Compound, System, Functional, Remark, Result
amorphous oxide with a metal composition of In:Ga:Zn = 10:1:1, "O atom (bonded to 4 In; 2.53 Å from the defect) at an O vacancy (charge 0; the missing O was bonded to 4 In; nearest metals In at 2.0 Å, In at 2.0 Å, In at 2.5 Å, In at 3.0 Å and Zn at 3.4 Å)", r2SCAN, not checked against measurements; a learned potential made the glass; it may ionize in a larger cell; with the core hole its sign may differ, "O 1s XPS binding energy shift (initial-state approximation) referenced to the mean of all O sites in the defect-free film 0.30 eV; initial-state contribution to the O 1s binding energy shift, referenced to the same atom with no defect present 0.12 eV"
zinc blende AlN with Sc on 37.5% of the cation sites, "stress-free, one quasi-random Al30Sc18N48 cell", r²SCAN+rVV10, -, average QTAIM atomic charge of Al 2.48 e; average QTAIM atomic charge of Sc 1.86 e; average QTAIM atomic charge of N -2.25 e
reaction Ta((CH3)3CN)(N(CH3)2)2N* → Ta((CH3)3CN)(N(CH3)2)N* + N(CH3)2* on N-terminated ε-TaN(10-11), -, r²SCAN+rVV10//rev-vdW-DF2, this method puts whole depositions too far uphill, "surface reaction energy ΔE, each adsorbate in its own cell -1.02 eV"
O on B's site beside Cl on N's site in free-standing monolayer h-BN, -, rev-vdW-DF2, the same atoms are lower as another defect; the conduction band edge is a weakly bound state; such values missed their lab check, charge-state transition level (0/+1) under the CBM 3.65 eV; charge-state transition level (−1/0) under the CBM 2.00 eV